ordered Hf$_{0.5}$Zr$_{0.5}$O$_2$ (Pc, No. 7), Mg$_\text{Hf}$–V$_\text{O}$ pair, an ordered alloy, in its lowest form at each charge; HSE06 (remark: the supercell may bias an open shell's anisotropy; not checked against measurements); lowest principal value of the elastic dipole tensor for q = -1, E$_F$ = E$_{VBM}$ (positive = expansive) -3.6 eV; intermediate principal value of the elastic dipole tensor (positive = expansive) for charge state -1, Fermi level at the VBM 2.0 eV; most positive principal value of the elastic dipole tensor for charge state -1, Fermi level pinned at the VBM (positive for an expansive defect) 4.2 eV
Si, Ga$_\text{Si}$–Sn$_\text{Si}$ pair, in its lowest form at each charge; r²SCAN; lowest eigenvalue of the elastic dipole tensor in charge state 0 (positive for lattice expansion) 3.5 eV; intermediate eigenvalue of the elastic dipole tensor in charge state 0 (positive for lattice expansion) 11.3 eV; largest eigenvalue of the defect force-dipole tensor at charge 0 (positive when the defect expands the lattice) 11.3 eV
alpha-quartz SiO$_2$ (P3$_2$21, No. 154), Ga$_\text{Si}$–Sn$_\text{Si}$ pair, in its lowest form at each charge; HSE06 (remark: the supercell may bias an open shell's anisotropy; not checked against measurements); lowest eigenvalue of the elastic dipole tensor in charge state 0 (positive for lattice expansion) 0.7 eV; intermediate eigenvalue of the elastic dipole tensor in charge state 0 (positive for lattice expansion) 1.6 eV; largest eigenvalue of the defect force-dipole tensor at charge 0 (positive when the defect expands the lattice) 8.6 eV
W, Pd$_\text{W}$–V$_\text{W}$ pair, in the lowest form on its migration path; RPBE (remark: the same calculation in PBEsol missed its lab check); lowest principal value of the force dipole tensor (positive when it dilates the crystal) -13.7 eV; intermediate eigenvalue of the elastic dipole tensor (positive for lattice expansion) -10.7 eV; elastic dipole tensor, max. principal value (> 0 for expansion) -10.7 eV
Ge, C$_\text{Ge}$–V$_\text{Ge}$ pair, in its lowest form at each charge; r²SCAN (remark: the spin is unsure); lowest principal value of the elastic dipole tensor for q = -1, E$_F$ = E$_{VBM}$ (positive = expansive) -18.7 eV; intermediate principal value of the elastic dipole tensor (positive = expansive) for charge state -1, Fermi level at the VBM -18.7 eV; most positive principal value of the elastic dipole tensor for charge state -1, Fermi level pinned at the VBM (positive for an expansive defect) -4.9 eV
monoclinic HfO$_2$ (P2$_1$/c, No. 14), Mg$_\text{Hf}$–S$_\text{O}$ pair, in its lowest form at each charge; HSE06 (remark: not checked against measurements); lowest eigenvalue of the elastic dipole tensor in charge state 0 (positive for lattice expansion) 1.5 eV; intermediate eigenvalue of the elastic dipole tensor in charge state 0 (positive for lattice expansion) 6.6 eV; largest eigenvalue of the defect force-dipole tensor at charge 0 (positive when the defect expands the lattice) 18.7 eV
MgO, F$_\text{O}$–Ti$_\text{Mg}$ pair, in its lowest form at each charge; DD-r²SCAN (remark: the supercell may bias an open shell's anisotropy; not checked against measurements); lowest principal value of the elastic dipole tensor for q = +1, E$_F$ = E$_{VBM}$ (positive = expansive) 6.1 eV; intermediate principal value of the elastic dipole tensor (positive = expansive) for charge state +1, Fermi level at the VBM 6.4 eV; most positive principal value of the elastic dipole tensor for charge state +1, Fermi level pinned at the VBM (positive for an expansive defect) 6.4 eV
β-Ga2O3 (C2/m), Mg on Ga's site next to Si on Ga's site, in its lowest form at each charge; HSEsol (remark: the supercell may bias an open shell's anisotropy; not checked against measurements); lowest principal value of the elastic dipole tensor for q = +1, E$_F$ = E$_{VBM}$ (positive = expansive) -3.3 eV; intermediate principal value of the elastic dipole tensor (positive = expansive) for charge state +1, Fermi level at the VBM -1.1 eV; most positive principal value of the elastic dipole tensor for charge state +1, Fermi level pinned at the VBM (positive for an expansive defect) 1.8 eV
AlN, S$_\text{N}$–S$_\text{N}$ pair, in its lowest form at each charge; DD-r²SCAN (remark: the pair may not be bound; not checked against measurements); lowest principal value of the elastic dipole tensor for q = +1, E$_F$ = E$_{VBM}$ (positive = expansive) 32.0 eV; intermediate principal value of the elastic dipole tensor (positive = expansive) for charge state +1, Fermi level at the VBM 32.2 eV; most positive principal value of the elastic dipole tensor for charge state +1, Fermi level pinned at the VBM (positive for an expansive defect) 43.7 eV
beta-Si$_3$N$_4$, B$_\text{Si}$–Ti$_\text{Si}$ pair, in its lowest form at each charge; HSE06 (remark: not checked against measurements); lowest principal value of the elastic dipole tensor for q = -1, E$_F$ = E$_{VBM}$ (positive = expansive) -5.4 eV; intermediate principal value of the elastic dipole tensor (positive = expansive) for charge state -1, Fermi level at the VBM 0.8 eV; most positive principal value of the elastic dipole tensor for charge state -1, Fermi level pinned at the VBM (positive for an expansive defect) 2.6 eV
InP, Be$_\text{In}$–Mg$_\text{In}$ pair, in its lowest form at each charge; HSE06; lowest eigenvalue of the elastic dipole tensor in charge state 0 (positive for lattice expansion) -7.9 eV; intermediate eigenvalue of the elastic dipole tensor in charge state 0 (positive for lattice expansion) -4.4 eV; largest eigenvalue of the defect force-dipole tensor at charge 0 (positive when the defect expands the lattice) -1.3 eV
ZnO, Ag$_\text{Zn}$–Ga$_\text{Zn}$ pair, in its lowest form at each charge; r²SCAN (remark: not checked against measurements); lowest principal value of the elastic dipole tensor for q = +1, E$_F$ = E$_{VBM}$ (positive = expansive) 4.4 eV; intermediate principal value of the elastic dipole tensor (positive = expansive) for charge state +1, Fermi level at the VBM 7.0 eV; most positive principal value of the elastic dipole tensor for charge state +1, Fermi level pinned at the VBM (positive for an expansive defect) 10.3 eV
zinc-blende GaSb (F-43m), Be on Ga's site next to a vacancy of Sb, in its lowest form at each charge; DD-r²SCAN (remark: not checked against measurements); lowest principal value of the elastic dipole tensor for q = +2, E$_F$ = E$_{VBM}$ (positive = expansive) 5.3 eV; intermediate principal value of the elastic dipole tensor (positive = expansive) for charge state +2, Fermi level at the VBM 5.3 eV; most positive principal value of the elastic dipole tensor for charge state +2, Fermi level pinned at the VBM (positive for an expansive defect) 6.2 eV
c-In$_2$O$_3$, Al$_\text{In}$–Mo$_\text{In}$ pair, in its lowest form at each charge; HSE06 (remark: the supercell may bias an open shell's anisotropy; not checked against measurements); lowest principal value of the elastic dipole tensor for q = +1, E$_F$ = E$_{VBM}$ (positive = expansive) -18.6 eV; intermediate principal value of the elastic dipole tensor (positive = expansive) for charge state +1, Fermi level at the VBM -16.3 eV; most positive principal value of the elastic dipole tensor for charge state +1, Fermi level pinned at the VBM (positive for an expansive defect) -14.9 eV
GaN, F$_\text{N}$–Zn$_\text{Ga}$ pair, in its lowest form at each charge; DD-r²SCAN (remark: not checked against measurements); lowest principal value of the elastic dipole tensor for q = +1, E$_F$ = E$_{VBM}$ (positive = expansive) 5.7 eV; intermediate principal value of the elastic dipole tensor (positive = expansive) for charge state +1, Fermi level at the VBM 9.1 eV; most positive principal value of the elastic dipole tensor for charge state +1, Fermi level pinned at the VBM (positive for an expansive defect) 9.2 eV
alpha-Al$_2$O$_3$ (R$\bar{3}$c, No. 167), C$_\text{O}$–Cu$_\text{i}$ pair, in its lowest form at each charge; r²SCAN (remark: the supercell may bias an open shell's anisotropy; not checked against measurements); lowest eigenvalue of the elastic dipole tensor in charge state 0 (positive for lattice expansion) 19.1 eV; intermediate eigenvalue of the elastic dipole tensor in charge state 0 (positive for lattice expansion) 23.1 eV; largest eigenvalue of the defect force-dipole tensor at charge 0 (positive when the defect expands the lattice) 33.3 eV
rutile GeO2 (P42/mnm), Al on Ge's site next to Ga on Ge's site, in its lowest form at each charge; HSEsol (remark: the supercell may bias an open shell's anisotropy; not checked against measurements); lowest eigenvalue of the elastic dipole tensor in charge state 0 (positive for lattice expansion) -1.6 eV; intermediate eigenvalue of the elastic dipole tensor in charge state 0 (positive for lattice expansion) 7.9 eV; largest eigenvalue of the defect force-dipole tensor at charge 0 (positive when the defect expands the lattice) 13.4 eV
4H-SiC, Al$_\text{Si}$–C$_\text{Si}$ pair, in its lowest form at each charge; HSE06 (remark: not checked against measurements); lowest eigenvalue of the elastic dipole tensor in charge state 0 (positive for lattice expansion) -12.6 eV; intermediate eigenvalue of the elastic dipole tensor in charge state 0 (positive for lattice expansion) -8.3 eV; largest eigenvalue of the defect force-dipole tensor at charge 0 (positive when the defect expands the lattice) -6.6 eV
HfSiO4 (I41/amd), interstitial Sb, in the lowest form on its migration path; HSE06 (remark: a rival form or path lies close; not checked against measurements); lowest principal value of the elastic dipole tensor for q = +3, E$_F$ = E$_{VBM}$ (positive = expansive) 23.4 eV; intermediate principal value of the elastic dipole tensor (positive = expansive) for charge state +3, Fermi level at the VBM 34.5 eV; most positive principal value of the elastic dipole tensor for charge state +3, Fermi level pinned at the VBM (positive for an expansive defect) 44.1 eV
GaP, Cd$_\text{Ga}$–O$_\text{P}$ pair, in its lowest form at each charge; DD-r²SCAN (remark: not checked against measurements); lowest principal value of the elastic dipole tensor for q = -2, E$_F$ = E$_{VBM}$ (positive = expansive) -8.2 eV; intermediate principal value of the elastic dipole tensor (positive = expansive) for charge state -2, Fermi level at the VBM -5.6 eV; most positive principal value of the elastic dipole tensor for charge state -2, Fermi level pinned at the VBM (positive for an expansive defect) 6.0 eV
GaAs, Ga$_\text{As}$–Mg$_\text{Ga}$ pair, in its lowest form at each charge; r²SCAN; lowest principal value of the elastic dipole tensor for q = +3, E$_F$ = E$_{VBM}$ (positive = expansive) 10.2 eV; intermediate principal value of the elastic dipole tensor (positive = expansive) for charge state +3, Fermi level at the VBM 10.5 eV; most positive principal value of the elastic dipole tensor for charge state +3, Fermi level pinned at the VBM (positive for an expansive defect) 10.5 eV
CuAu-type In$_{0.5}$Ga$_{0.5}$As, point defect Sb$_\text{Ga}$, an ordered alloy, in its lowest form at each charge; DD-r²SCAN (remark: not checked against measurements); lowest principal value of the elastic dipole tensor for q = +2, E$_F$ = E$_{VBM}$ (positive = expansive) 4.2 eV; intermediate principal value of the elastic dipole tensor (positive = expansive) for charge state +2, Fermi level at the VBM 9.3 eV; most positive principal value of the elastic dipole tensor for charge state +2, Fermi level pinned at the VBM (positive for an expansive defect) 9.3 eV
BN (F-43m), interstitial Ga, in the lowest form on its migration path; PBEsol (remark: a rival form or path lies close; not checked against measurements); lowest principal value of the elastic dipole tensor for q = +1, E$_F$ = E$_{VBM}$ (positive = expansive) 37.9 eV; intermediate principal value of the elastic dipole tensor (positive = expansive) for charge state +1, Fermi level at the VBM 42.2 eV; most positive principal value of the elastic dipole tensor for charge state +1, Fermi level pinned at the VBM (positive for an expansive defect) 68.9 eV
CaF$_2$ (Fm$\bar{3}$m, No. 225), Y$_\text{Ca}$–V$_\text{Ca}$ pair, in its lowest form at each charge; r²SCAN (remark: the supercell may bias an open shell's anisotropy; not checked against measurements); lowest eigenvalue of the elastic dipole tensor in charge state 0 (positive for lattice expansion) -1.0 eV; intermediate eigenvalue of the elastic dipole tensor in charge state 0 (positive for lattice expansion) 4.5 eV; largest eigenvalue of the defect force-dipole tensor at charge 0 (positive when the defect expands the lattice) 4.7 eV